1. O_i near the amorphous SiO2/amorphous InGaZnO4 interface, model 2, 4.0 Å from interface 2 in the amorphous InGaZnO4 layer, with 2 In and 1 Zn nearest neighbors at charge +1 versus 2 In and 1 Zn at charge -2: TASK (remark: one site in one model; shallow levels aren't counted; the defect moves or rebonds away from this site) stable charge state at the VBM of amorphous InGaZnO4 1 e, stable charge state with the Fermi level at the conduction band minimum of a-InGaZnO4 -2 e